nitrogen-doped MgTe containing 10 mol% ZnTe, with a dopant concentration of 10^15.6 cm⁻³, after growth in 10^0 bar of hydrogen at 600 °C and anion share 0.7 followed by annealing at 600 °C by our DFT code (r2SCAN) (remark: an upper limit) => log10 of the compensating charge concentration in cm⁻³ 12
Li-doped CuGaO2 (10^20.7 cm⁻³) grown at 1100 °C with an anion share of 0.75 and a Cu share of 1 by VASP (PBEsol with hybrid band edges) => log10 of the compensating charge concentration in cm⁻³ 19.65
WS2, doped with 10^18 cm⁻³ Ta, grown at 600 °C with anion share 0.1 by VASP (PBEsol with hybrid band edges) (remark: an upper limit) => log10 of the compensating charge concentration in cm⁻³ 12
GaSb grown at 600 °C (anion share 0.5) with Zn at a doping level of 10^19.6 cm⁻³ by our DFT code (r2SCAN) (remark: an upper limit) => log10 of the compensating charge concentration in cm⁻³ 12
Cu2O grown at 630 °C (anion share 0.8) with Li at a doping level of 10^19 cm⁻³ by VASP (PBEsol with hybrid band edges) => log10 of the compensating charge concentration in cm⁻³ 18.19
GaAs grown at 600 °C (anion share 0.5) with Be at a doping level of 10^18.3 cm⁻³ by HSE (33% exact exchange) defect energies in mass action (remark: an upper limit) => log10 of the compensating charge concentration in cm⁻³ 12
WSe2 doped to 10^17.1 cm⁻³ with arsenic, grown at 1100 °C in 10^−3.5 bar of hydrogen with the anion chemical potential a fraction 0.3 of the way from the anion-poor to the anion-rich limit, and subsequently annealed at 425 °C by VASP (PBEsol with hybrid band edges) (remark: an upper limit) => log10 of the compensating charge concentration in cm⁻³ 12
WSe2 grown at 1100 °C (anion share 0.6) with Nb at a doping level of 10^20.54 cm⁻³ by VASP (PBEsol with hybrid band edges) (remark: an upper limit) => log10 of the compensating charge concentration in cm⁻³ 12
GaAs doped to 10^16.4 cm⁻³ with magnesium, grown at 500 °C in 10^−1 bar of hydrogen with the anion chemical potential a fraction 0.5 of the way from the anion-poor to the anion-rich limit, and subsequently annealed at 400 °C by HSE (33% exact exchange) defect energies in mass action (remark: an upper limit) => log10 of the compensating charge concentration in cm⁻³ 12
Ge:Ga (N_Ga = 10^18 cm⁻³, T_growth = 800 °C) by VASP (PBEsol) (remark: an upper limit) => log10 of the compensating charge concentration in cm⁻³ 12
zinc-doped GaAs containing 5 mol% GaP, with a dopant concentration of 10^16 cm⁻³, after growth in 10^−2 bar of hydrogen at 700 °C and anion share 0.2 followed by annealing at 500 °C by our DFT code (r2SCAN) (remark: an upper limit) => log10 of the compensating charge concentration in cm⁻³ 12
ZnTe, doped with 10^17.9 cm⁻³ As, grown at 700 °C with anion share 0.5 by our DFT code (r2SCAN) (remark: an upper limit) => log10 of the compensating charge concentration in cm⁻³ 12
WSe2 with a WS2 content of 20% and niobium doping of 10^20.7 cm⁻³, for a growth temperature of 1100 °C and an anion share of 0.65 by VASP (PBEsol with hybrid band edges) (remark: an upper limit) => log10 of the compensating charge concentration in cm⁻³ 12
diamond (C) containing 10^19 B atoms/cm³ after growth at 1700 °C by our DFT code (r2SCAN) (remark: an upper limit) => log10 of the compensating charge concentration in cm⁻³ 12
aluminum-doped 4H-SiC with a doping concentration of 10^17.9 cm⁻³, grown at 1200 °C and anion share 1 by HSE06 defect energies in mass action (remark: an upper limit) => log10 of the compensating charge concentration in cm⁻³ 12
GeO2 doped to 10^15.1 cm⁻³ with gallium, grown at 950 °C in 10^0 bar of hydrogen with the anion chemical potential a fraction 1 of the way from the anion-poor to the anion-rich limit, and subsequently annealed at 950 °C by our DFT code (r2SCAN) (remark: hydrogen from H2 or its compound with the anion, whichever gives it the lower chemical potential; an upper limit) => log10 of the compensating charge concentration in cm⁻³ 12
Si, doped with 10^19 cm⁻³ Ga, grown at 1000 °C by our DFT code (r2SCAN) (remark: an upper limit) => log10 of the compensating charge concentration in cm⁻³ 12
GaSb, doped with 10^19.55 cm⁻³ Be, grown at 500 °C with anion share 0.7 by our DFT code (r2SCAN) (remark: an upper limit) => log10 of the compensating charge concentration in cm⁻³ 12
MoS2, doped with 10^19 cm⁻³ Nb, grown at 700 °C with anion share 0.7 by VASP (PBEsol with hybrid band edges) (remark: an upper limit) => log10 of the compensating charge concentration in cm⁻³ 12
GaAs doped to 10^18.45 cm⁻³ with zinc, grown at 600 °C in 10^−1 bar of hydrogen with the anion chemical potential a fraction 0.45 of the way from the anion-poor to the anion-rich limit, and subsequently annealed at 550 °C by our DFT code (r2SCAN) (remark: an upper limit) => log10 of the compensating charge concentration in cm⁻³ 12
Si with 14% Ge, doped with 10^19.5 cm⁻³ Ga, grown at 800 °C by our DFT code (r2SCAN) (remark: an upper limit) => log10 of the compensating charge concentration in cm⁻³ 12
SnS grown at 500 °C (anion share 1) with Ag at a doping level of 10^15 cm⁻³ by VASP (PBEsol) (remark: an upper limit) => log10 of the compensating charge concentration in cm⁻³ 12
CuI with a CuBr content of 25% and lithium doping of 10^18.3 cm⁻³, for a growth temperature of 265 °C and an anion share of 1 by HSE (33% exact exchange) defect energies in mass action (remark: an upper limit) => log10 of the compensating charge concentration in cm⁻³ 12
aluminum-doped 4H-SiC with a doping concentration of 10^17.2 cm⁻³, annealed at 1200 °C after growth at 1300 °C, an anion share of 1 and a hydrogen pressure of 10^−1 bar by HSE06 defect energies in mass action (remark: hydrogen from H2 or its compound with the anion, whichever gives it the lower chemical potential; an upper limit) => log10 of the compensating charge concentration in cm⁻³ 12